First-principles data

formula  space group  theory  density of states within about 0.2 eV of the Fermi level [states/eV per atom]
HfZrTa₂Si₄  Pm  r2SCAN meta-GGA  0.357